Task: estimate the binary-encounter-Bethe (BEB) theory on Hartree-Fock orbitals with an ωB97M-V threshold result for gaseous SiMe(OEt) (name: ethoxo(methyl)silicon) (remark: not checked against measurements).
Answer: total electron-impact ionization cross section at 70 eV 13.1 Å², total electron-impact ionization cross section at 100 eV 12.7 Å², total electron-impact ionization cross section at 200 eV 9.99 Å², total electron-impact ionization cross section at 500 eV 5.84 Å² and total electron-impact ionization cross section at 1000 eV 3.53 Å²

Task: estimate the r2SCAN on r2SCAN+rVV10 geometries result for one Xe atom in porous OSG (SiCOH) with CH3/Si = 2/3 (Si₂₇C₁₈O₄₅H₅₄ cell) (lowest-energy site in one cell, centered 3.23 Å from the nearest atom of the pristine glass, shortest contact Xe–H 3.27 Å) (remark: not checked against measurements; the glass is a bond-switching model).
Answer: solution energy (from the free gas, negative if bound) -0.07 eV

Q: What does DFT-HSE06 give for a hydrogen–zinc defect pair (Hᵢ–Zn_{Si}) in Si (elemental silicon) (charge 0, spin 1/2, about C1 symmetry, nucleus: Si with 4 Si at 2.35 to 2.36 Å, 3.76 Å from the atom with the most spin) (remark: probably depends on the cell's size; the isotropic part lacks core polarization)?
A: The principal ²⁹Si hyperfine value (smallest in size) is -3.90 MHz, the principal ²⁹Si hyperfine value (middle in size) is -4.13 MHz and the principal ²⁹Si hyperfine value (largest in size) is -15.6 MHz.

Task: estimate the DFT-r2SCAN result for an O atom (bonded to 2 In, 1 Ga and 1 Zn; 3.12 Å from the defect) at an O vacancy (charge 0; the missing O was bonded to 2 In and 2 Zn; nearest metals Zn at 1.7 Å, Zn at 1.8 Å, In at 2.4 Å, In at 2.7 Å and Zn at 2.7 Å) in amorphous In-Ga-Zn-O (In:Ga:Zn = 5:1:3) (remark: such values missed their lab check; a learned potential made the glass).
Answer: quadrupole coupling C_Q of ¹⁷O -3.57 MHz and field-gradient asymmetry η 0.47

Q: What does r2SCAN-D4//ωB97X-D3(BJ) give for the dissociative (e,2e) reaction of gas-phase ReO leading to O⁺ and atomic Re (remark: not checked against measurements; a ground state's spin is unsure; lacks the spin-orbit correction)?
A: The thermochemical threshold energy at 0 K is 19.20 eV.

Task: estimate the HSE06 on r2SCAN+rVV10 geometries result for polar orthorhombic (Pca21) HfO2 with In on 6.25% of the cation sites and Ta on 6.25% of the cation sites (stress-free, one quasi-random Hf28In2Ta2O64 cell, uniform polarization reversal through the tetragonal structure).
Answer: computed band gap (at the transition state) 5.44 eV

Q: What does r2SCAN+rVV10 give for scandium and niobium co-doped ZrO₂, antipolar orthorhombic phase (Pbca), at 6.25% and 6.25% of cation sites, respectively (cell and ions relaxed to zero stress, single Zr₂₈Sc₂Nb₂O₆₄ SQS cell) (remark: not checked against measurements)?
A: The shortest edge of the pseudocubic cell is 5.015 Å, the middle edge of the pseudocubic cell is 5.071 Å and the longest edge of the pseudocubic cell is 5.246 Å.

Q: What does r2SCAN on r2SCAN+rVV10 geometries give for a cubic ZrO₂ (111) slab model (space group P-43m, 5 cation layers, no substrate) (at -3% biaxial strain, bare, held to its symmetry) (remark: not checked against measurements; keeps its phase only while its symmetry is held)?
A: The surface energy (mean of both faces, relative to the equally strained crystal) is 0.91 J/m2, the energy relative to the bulk monoclinic (P21/c) phase without strain is 408.4 meV per cation and the vacuum level at the polarization's positive face minus that at its negative face is -0.50 eV.